Simulation summary

According to SevenNet-0 (machine-learned potential), PtPd8Zn2 (space group C2/m, #12) (remark: without LO-TO splitting) has a maximum zone-center phonon frequency (no LO-TO splitting) of 168 cm-1.
According to DFT-PBEsol, RbKNaSb (space group F-43m, #216) (remark: without LO-TO splitting) has a maximum zone-center phonon frequency (no LO-TO splitting) of 128 cm-1.
According to DFT-PBEsol, SrNi2Si2 (space group I4/mmm, #139) (remark: without LO-TO splitting) has a maximum zone-center phonon frequency (no LO-TO splitting) of 352 cm-1.
According to DFT-PBEsol, Ti2Cu3Al (space group P6_3/mmc, #194) (remark: without LO-TO splitting) has a maximum zone-center phonon frequency (no LO-TO splitting) of 402 cm-1.
According to PET-OMat-S+D3(BJ) (machine-learned potential), ZrRuIrAl (space group F-43m, #216) (remark: without LO-TO splitting) has a maximum zone-center phonon frequency (no LO-TO splitting) of 288 cm-1.
According to DFT-PBEsol, La5YAg4 (space group P4/mmm, #123) (remark: without LO-TO splitting) has a maximum zone-center phonon frequency (no LO-TO splitting) of 110 cm-1.
According to PET-MAD-S 1.6 (machine-learned potential), Mg3YCu3 (space group P6_3/m, #176) (remark: without LO-TO splitting) has a maximum zone-center phonon frequency (no LO-TO splitting) of 285 cm-1.
At the MACE-MPA-0+D3(BJ) (machine-learned potential) level, Ca2AlBiO6 (space group P2_1/c, #14) (remark: without LO-TO splitting) shows a maximum zone-center phonon frequency (no LO-TO splitting) of 643 cm-1.
At the DFT-PBEsol level, ordered Mg0.4Zn0.6Se0.8Te0.2 (space group R3m, #160) (remark: without LO-TO splitting) shows a maximum zone-center phonon frequency (no LO-TO splitting) of 334 cm-1.
According to MACE-MPA-0 (machine-learned potential), Ca2PtAu (space group P4/mmm, #123) (remark: without LO-TO splitting) has a maximum zone-center phonon frequency (no LO-TO splitting) of 206 cm-1.
At the EAM (force field) level, TaCoNi2 (space group I-4m2, #119) (remark: without LO-TO splitting) shows a maximum zone-center phonon frequency (no LO-TO splitting) of 289 cm-1.
At the PET-MAD-S 1.6 (machine-learned potential) level, Ta5Rh (space group Cmmm, #65) (remark: without LO-TO splitting) shows a maximum zone-center phonon frequency (no LO-TO splitting) of 169 cm-1.
At the DFT-PBEsol level, CrMnIrSi (space group F-43m) (remark: doubtful; without LO-TO splitting) shows a maximum zone-center phonon frequency (no LO-TO splitting) of 323 cm-1.
At the DFT-PBEsol level, MgYAu2Zn2 (space group P-3m1, #164) (remark: without LO-TO splitting) shows a maximum zone-center phonon frequency (no LO-TO splitting) of 248 cm-1.
According to DFT-PBEsol, AuCuIn (space group I4/mmm, #139) (remark: without LO-TO splitting) has a maximum zone-center phonon frequency (no LO-TO splitting) of 186 cm-1.
At the MACE-MPA-0 (machine-learned potential) level, Zr2IrPtSi2 (space group Pmn21) (remark: without LO-TO splitting) shows a maximum zone-center phonon frequency (no LO-TO splitting) of 347 cm-1.